DFT results

Calculations on AuGe4Rb3 (Pmmn, no. 59) with HSE06 hybrid DFT yield a calculated Eg (direct) of 1.566 eV. With TASK, we obtain for W2Mo2SeTe7 (P3m1) (remark: doubtful) a hole eff. mass (directional harmonic avg.) of 1.373 mₑ. Calculations on full-Heusler Ru2SiTi with optB88-vdW yield a volume of 13.6 Å3/atom. With HSE06 hybrid DFT, we obtain for AlHgInSe2Te2 (C2, no. 5) a ⟨dNN⟩ (In site, 4-fold coordination) of 2.705 Å.